Crystal & Space group & Functional & Result \\
\hline
monoclinic MgV$_2$S$_2$O$_4$ & C2/m & PBEsol & electron effective mass 1.88 mₑ \\
hexagonal Ga$_3$N$_2$As & P6$_3$mc & PBEsol+D3(BJ) & calculated band gap 0.00 eV \\